crystal & symmetry & method & result \\
\hline
spinel Sn2GeN4 & - & r²SCAN+rVV10 & bulk modulus 208 GPa \\
InBiF8 & C2/c & HSE06+D3 & formation energy from the elements -2.1 eV atom⁻¹ \\
Rh3GaSe6 & I41/amd & DFT-r2SCAN & elastic shear modulus 33 GPa; Young's modulus (Y) 85 GPa \\
Bi3B4Br5 & P1 & DFT-HSE06 & calculated minimum direct band gap 1.66 eV \\